## TaW3N4 (P-6m2), (11-20) surface, 4.3 Å film
GGA-PBEsol results
vacuum work function: 4.23 eV

## HfAuCuZn (F-43m, cubic), (110) face, 4.5 Å film
r²SCAN results
vacuum work function: 4.42 eV

## Ir6NiGa5 (Immm, orthorhombic), (001) face, 12.7 Å film
GGA-PBEsol results
vacuum work function: 5.13 eV

## Ti3Nb2Ru5 (P4/mmm, tetragonal), (110) face, 6.5 Å film
SOGGA results
vacuum work function: 4.55 eV